Task: estimate the HISS result for a Ti-for-Zn substitution in stannite Cu2ZnGeS4 (I-42m) (substituted fraction x = 1/5).
Answer: theoretical gap between filled and empty levels 1.484 eV